Calculations on Ni15CrSb4 (space group P21/m) with DFT (r2SCAN) yield a density of 9.62 g/cm³, an energy above competing phases of 39 meV/atom, a cohesive energy of 4.24 eV/atom and a states at Fermi level of 0.76 per eV per atom.

Calculations on La2KTe3 (space group P-3m1) with r2SCAN+rVV10 yield a formation energy of -1.77 eV/atom.